Calculated properties

Crystal & Space group & System & Theory & Remark & Result \\
\hline
Sc2Ga3AlN6 & Cmmm & - & PBEsol & - & hole mass (harmonic mean over directions) 0.365 m_e; shear modulus (Hill average) 144.0 GPa; Young's modulus (Hill average) 354.2 GPa; Poisson's ratio (Hill average) 0.230; longitudinal speed of sound in a polycrystal 8.493 km/s \\
Ge2SSe & P21/c & - & TASK & - & hole mass (harmonic mean over directions) 0.408 m_e \\
GaBAl3N5 & Cm & - & r2SCAN & doubtful & hole mass (harmonic mean over directions) 0.814 m_e \\
Ba2Bi2O2Te3 & C2/m & - & PBEsol & doubtful & hole mass (harmonic mean over directions) 0.315 m_e \\
WMoS3Te & Cm & - & r2SCAN & - & hole mass (harmonic mean over directions) 0.962 m_e \\
strontium chromate(VI) (SrCrO4) & Imma & - & PBEsol & - & hole mass (harmonic mean over directions) 2.483 m_e \\
BaGeP2 & I-42d & - & PBEsol & - & hole mass (harmonic mean over directions) 0.343 m_e; shear modulus (Hill average) 23.53 GPa; Young's modulus (Hill average) 61.18 GPa; elastic constant C11 111.2 GPa; elastic constant C12 54.99 GPa; elastic constant C13 29.64 GPa \\
InCrS3 & Cmc21 & - & rVV10 & - & hole mass (harmonic mean over directions) 0.637 m_e; shear modulus (Hill average) 21.51 GPa; Young's modulus (Hill average) 56.04 GPa; largest spin moment on one atom 2.825 μB; Poisson's ratio (Hill average) 0.303 \\
Ca2Ti2S3O3 & Fmm2 & - & BEEF-vdW & doubtful & hole mass (harmonic mean over directions) 0.541 m_e \\
InGa4NAs4 & R3m & - & HISS & doubtful: the gap is so narrow that the bands may be inverted & hole mass (harmonic mean over directions) 0.113 m_e \\
Cs4BiSbO5 & Cm & - & r2SCAN & doubtful & hole mass (harmonic mean over directions) 3.184 m_e \\
CaOCl & C2/m & sheet, 3 layers & rVV10 & - & hole mass (harmonic mean over directions) 1.736 m_e \\
InBiS & C2/m & - & rVV10 & doubtful: the gap is so narrow that the bands may be inverted & hole mass (harmonic mean over directions) 0.199 m_e \\
Mg2CoBr6 & P-31m & isolated sheet, number of layers: 1 & rev-vdW-DF2 & - & hole mass (harmonic mean over directions) 3.112 m_e; largest spin moment on one atom 2.434 μB \\
SnZnSSe & R3m & isolated sheet, number of layers: 1 & LDA & - & hole mass (harmonic mean over directions) 1.940 m_e \\
Hf2SiGeO8 & I-4m2 & - & optB88-vdW & - & hole mass (harmonic mean over directions) 2.598 m_e \\
Mg4SnGeO8 & Cm & - & PBEsol & doubtful & hole mass (harmonic mean over directions) 2.008 m_e \\
KNa2YBrCl5 & P1 & - & HSE06 & doubtful & hole mass (harmonic mean over directions) 3.623 m_e \\
Sb5As3Se12 & Pm & - & r2SCAN+D3(BJ) & - & hole mass (harmonic mean over directions) 0.759 m_e; energy of mixing from Sb2Se3 and As2Se3 in the Pnma structure 12.59 meV/atom \\
barium aluminum sulfide (BaAl2S4) & P4/nbm & - & PBEsol & - & hole mass (harmonic mean over directions) 0.797 m_e; shear modulus (Hill average) 20.03 GPa; Young's modulus (Hill average) 50.63 GPa; elastic constant C11 59.52 GPa; elastic constant C12 17.64 GPa \\
Li2MgZrSe4 & P2/m & - & HSE06 & - & hole mass (harmonic mean over directions) 0.437 m_e \\
Ca4H7F & P-43m & - & TM & - & hole mass (harmonic mean over directions) 0.391 m_e; median energy of the optical transitions 6.523 eV; energy of mixing from CaF2 and CaH2 in the Fm-3m structure -1.507 meV/atom \\
Ca2ScTaO6 & Fm-3m & - & PBEsol & - & hole mass (harmonic mean over directions) 1.251 m_e; highest zone-centre vibration of the computed cell 908.6 cm⁻¹ \\
Hf2ZrSe6 & C2/m & isolated sheet, number of layers: 1 & rev-vdW-DF2 & - & hole mass (harmonic mean over directions) 0.173 m_e \\